DFT results

We ran HISS on a Si vacancy near the interface of Si3N4 on Si(111) (4.6 Å into the Si from interface 1, at a site bonded to 4 Si) (remark: one site in one model; shallow levels aren't counted; a nearby site is lower; a lower state of another sort isn't counted) and found that its equilibrium trap charge state with E_F at E_v of Si is 1 e and its charge state of lowest formation energy at the Si conduction band minimum is -1 e.